Computed values

Cd<sub>3</sub>Br<sub>4</sub>Cl<sub>2</sub> (No. 2), biaxially strained by -3.6% in the (100) plane; rev-vdW-DF2; conduction-band effective mass 0.28 m_e
HfSiO<sub>4</sub> (hafnium(IV) silicate) (No. 46), uniaxially strained by -1% along [100]; AM05; conduction-band effective mass 2.38 m_e
TiSiO<sub>4</sub> (titanium orthosilicate) (No. 216), cell parameters taken from SnSiO<sub>4</sub>; r2SCAN; conduction-band effective mass 4.66 m_e
LuScSi<sub>2</sub>O<sub>7</sub> (No. 15), ordered C2 structure with 33% unlike-atom pairs; mBJ (remark: doubtful); conduction-band effective mass 8.49 m_e
Mg<sub>3</sub>PbO<sub>4</sub> (No. 107); LDA; conduction-band effective mass 0.28 m_e
ordered WS<sub>1.75</sub>Se<sub>0.25</sub> (No. 156); PBE; conduction-band effective mass 0.54 m_e
ordered ZnS<sub>0.6</sub>Se<sub>0.2</sub>Te<sub>0.2</sub> (No. 44), biaxially strained by -0.5% in the (001) plane; WC; conduction-band effective mass 0.13 m_e
ordered CdS<sub>0.5</sub>Se<sub>0.5</sub> (No. 8); PBEsol; conduction-band effective mass 0.08 m_e
CsRbCl8 (Pc); LDA (remark: doubtful); conduction-band effective mass 2.66 m_e
BiI<sub>3</sub> (bismuth(III) iodide) (No. 147), under biaxial strain of +3.6% in the (0001) plane, other dimensions fixed; LDA; conduction-band effective mass 0.61 m_e
BiSnSbS<sub>4</sub>, atomically thin sheet; GLLB-SC; conduction-band effective mass 0.20 m_e
Ag<sub>3</sub>InS<sub>2</sub> (No. 72); PBEsol (remark: doubtful); conduction-band effective mass 0.26 m_e
MgInAlO<sub>4</sub> (No. 74), biaxially strained by -0.75% in the (001) plane; PBEsol; conduction-band effective mass 0.30 m_e
wurtzite cadmium(II) telluride, under biaxial strain of -3% in the (0001) plane, other dimensions fixed; LDA; conduction-band effective mass 0.07 m_e; vs measured: unstrained CdTe (zincblende, F-43m): electron mass 0.1 m_e
Al3As2Sb (P3m1), +0.5% biaxial strain in the (0001) plane; r2SCAN; conduction-band effective mass 0.21 m_e
Cs4MgAs2Cl12 (R-3m), +1% biaxial strain in the (10-10) plane, other dimensions held; PBE+D3(BJ) (remark: doubtful); conduction-band effective mass 0.56 m_e